Simulation summary

r²SCAN gives W2Ga2Al7 in #12 a stiffness matrix element C46 of 9.7 GPa.
r²SCAN predicts that MgPd2 in C2/m has a stiffness matrix element C11 of 188 GPa, a stiffness matrix element C12 of 116 GPa, a stiffness matrix element C13 of 77.9 GPa, a stiffness matrix element C22 of 176 GPa, a stiffness matrix element C23 of 94.7 GPa and a stiffness matrix element C33 of 217 GPa.
r2SCAN+rVV10 predicts that C22H18CdN8O8 in #2 has a stiffness matrix element C11 of 26.1 GPa, a stiffness matrix element C12 of 10.3 GPa, a stiffness matrix element C13 of 26.0 GPa, a stiffness matrix element C22 of 34.0 GPa, a stiffness matrix element C23 of 11.6 GPa and a stiffness matrix element C33 of 56.1 GPa.
r2SCAN+U gives CaZnMn3Si5O15 in #2 a stiffness matrix element C24 of -5.2 GPa, a stiffness matrix element C25 of -0.9 GPa, a stiffness matrix element C26 of 6.0 GPa, a stiffness matrix element C34 of 11.9 GPa, a stiffness matrix element C35 of 10.7 GPa and a stiffness matrix element C36 of -2.5 GPa.
r2SCAN+rVV10 predicts that MnTaS4 in #10 has a stiffness matrix element C46 of 1.6 GPa.
r²SCAN predicts that La2Zn2N3 in #12 has a stiffness matrix element C46 of -4.1 GPa.
r²SCAN predicts that CaAg2AlS4 in #121 has a stiffness matrix element C11 of 104 GPa, a stiffness matrix element C12 of 57.9 GPa, a stiffness matrix element C13 of 34.0 GPa, a stiffness matrix element C33 of 83.6 GPa, a stiffness matrix element C44 of 12.7 GPa and a stiffness matrix element C66 of 17.8 GPa.
r²SCAN predicts that Ag3ZnF7 in #8 has a stiffness matrix element C44 of 21.3 GPa, a stiffness matrix element C55 of 17.0 GPa, a stiffness matrix element C66 of 20.8 GPa, a stiffness matrix element C15 of 14.3 GPa, a stiffness matrix element C25 of -7.1 GPa and a stiffness matrix element C35 of 2.6 GPa.
r2SCAN+U predicts that clinopyroxene CaMnSi2O6 has a stiffness matrix element C44 of 68.4 GPa, a stiffness matrix element C55 of 43.3 GPa, a stiffness matrix element C66 of 61.6 GPa, a stiffness matrix element C15 of 24.1 GPa, a stiffness matrix element C25 of 12.9 GPa and a stiffness matrix element C35 of 31.4 GPa.
r2SCAN+rVV10 gives Ge2P2S6 in #7 a stiffness matrix element C44 of 16.0 GPa, a stiffness matrix element C55 of 14.9 GPa, a stiffness matrix element C66 of 11.0 GPa, a stiffness matrix element C15 of -3.1 GPa, a stiffness matrix element C25 of -1.3 GPa and a stiffness matrix element C35 of -10.6 GPa.
r2SCAN+U gives ZnFeGeO4 in #91 a stiffness matrix element C11 of 306 GPa, a stiffness matrix element C12 of 111 GPa, a stiffness matrix element C13 of 144 GPa, a stiffness matrix element C33 of 226 GPa, a stiffness matrix element C44 of 94.1 GPa and a stiffness matrix element C66 of 53.4 GPa.
r2SCAN+rVV10 predicts that K2Ag2GeSe4 in #70 has a stiffness matrix element C44 of 12.8 GPa, a stiffness matrix element C55 of 16.2 GPa and a stiffness matrix element C66 of 7.2 GPa.
r2SCAN+U predicts that Co(VO)2(PO4)2 in #14 has a stiffness matrix element C44 of 72.3 GPa, a stiffness matrix element C55 of 66.1 GPa, a stiffness matrix element C66 of 75.7 GPa, a stiffness matrix element C15 of 37.2 GPa, a stiffness matrix element C25 of 2.7 GPa and a stiffness matrix element C35 of 34.6 GPa.
r²SCAN gives Ag2RhGa in P4/mmm a stiffness matrix element C11 of 200 GPa, a stiffness matrix element C12 of 150 GPa, a stiffness matrix element C13 of 104 GPa, a stiffness matrix element C33 of 194 GPa, a stiffness matrix element C44 of 62.7 GPa and a stiffness matrix element C66 of 92.4 GPa.
r²SCAN gives Nb4W3Rh in Pmmm a stiffness matrix element C44 of 124 GPa, a stiffness matrix element C55 of 70.9 GPa and a stiffness matrix element C66 of 77.4 GPa.
r²SCAN predicts that lanthanum oxide bromide in #129 has a stiffness matrix element C11 of 129 GPa, a stiffness matrix element C12 of 45.9 GPa, a stiffness matrix element C13 of 34.8 GPa, a stiffness matrix element C33 of 27.5 GPa, a stiffness matrix element C44 of 32.0 GPa and a stiffness matrix element C66 of 55.0 GPa.
r2SCAN+rVV10 predicts that C2H5ClN6PbS in #14 has a stiffness matrix element C11 of 43.9 GPa, a stiffness matrix element C12 of 20.3 GPa, a stiffness matrix element C13 of 22.2 GPa, a stiffness matrix element C22 of 46.3 GPa, a stiffness matrix element C23 of 7.5 GPa and a stiffness matrix element C33 of 45.2 GPa.
r²SCAN gives Gd2Au2Sn in P4/mbm a stiffness matrix element C11 of 123 GPa, a stiffness matrix element C12 of 72.5 GPa, a stiffness matrix element C13 of 68.8 GPa, a stiffness matrix element C33 of 119 GPa, a stiffness matrix element C44 of 42.4 GPa and a stiffness matrix element C66 of 39.0 GPa.
r2SCAN+rVV10 predicts that ramanite-(Cs) (CsB5O6(OH)4·2H2O) has a stiffness matrix element C46 of -2.1 GPa.
r2SCAN+U gives SrLaMnO4 in #107 a stiffness matrix element C11 of 242 GPa, a stiffness matrix element C12 of 64.2 GPa, a stiffness matrix element C13 of 126 GPa, a stiffness matrix element C33 of 215 GPa, a stiffness matrix element C44 of 81.8 GPa and a stiffness matrix element C66 of 75.0 GPa.
r²SCAN gives Sc2SiS in #63 a stiffness matrix element C11 of 180 GPa, a stiffness matrix element C12 of 49.2 GPa, a stiffness matrix element C13 of 81.8 GPa, a stiffness matrix element C22 of 234 GPa, a stiffness matrix element C23 of 33.2 GPa and a stiffness matrix element C33 of 197 GPa.
r²SCAN gives Y3RhGa3Si2 in P-62m a stiffness matrix element C11 of 168 GPa, a stiffness matrix element C12 of 56.0 GPa, a stiffness matrix element C13 of 67.7 GPa, a stiffness matrix element C33 of 201 GPa and a stiffness matrix element C44 of 94.0 GPa.
r²SCAN gives Mg3Ni2In4 in #12 a stiffness matrix element C11 of 50.5 GPa, a stiffness matrix element C12 of 51.9 GPa, a stiffness matrix element C13 of 47.5 GPa, a stiffness matrix element C22 of 101 GPa, a stiffness matrix element C23 of 48.4 GPa and a stiffness matrix element C33 of 92.5 GPa.
r2SCAN+rVV10 predicts that NaIn(IO3)4 in #14 has a stiffness matrix element C46 of -0.4 GPa.
r²SCAN predicts that Y2ZnIn2 in #12 has a stiffness matrix element C44 of 57.2 GPa, a stiffness matrix element C55 of 39.4 GPa, a stiffness matrix element C66 of 41.0 GPa, a stiffness matrix element C15 of 5.2 GPa, a stiffness matrix element C25 of 2.0 GPa and a stiffness matrix element C35 of 0.5 GPa.
r²SCAN predicts that Sc2Ni3B6 in #65 has a stiffness matrix element C44 of 147 GPa, a stiffness matrix element C55 of 168 GPa and a stiffness matrix element C66 of 132 GPa.
r²SCAN predicts that LiAuCl4 in C2/c has a stiffness matrix element C46 of 2.6 GPa.
r²SCAN gives potassium heptafluoroprotactinate(V) in #15 a stiffness matrix element C11 of 72.6 GPa, a stiffness matrix element C12 of 26.5 GPa, a stiffness matrix element C13 of 31.3 GPa, a stiffness matrix element C22 of 62.4 GPa, a stiffness matrix element C23 of 18.0 GPa and a stiffness matrix element C33 of 76.7 GPa.
r²SCAN predicts that Ba6Rh2PdAu in R3 has a stiffness matrix element C15 of -0.6 GPa.
r2SCAN+rVV10 gives C2H5CuO4P in #14 a stiffness matrix element C46 of 0.5 GPa.
r²SCAN predicts that AgAlSiO4 in #82 has a stiffness matrix element C16 of 0.5 GPa.
r²SCAN gives SrZn(OH)4·H2O in #2 a stiffness matrix element C45 of -0.6 GPa, a stiffness matrix element C46 of 0.0 GPa and a stiffness matrix element C56 of -0.1 GPa.